Calculations on Mg₃Cd₂ZnSe₆ in P1 (P1 order with 60% unlike pairs) with LDA (remark: doubtful: it includes the strain energy of another functional's geometry) yield an energy relative to the Cm order with 40% unlike pairs of -3.983 meV/atom.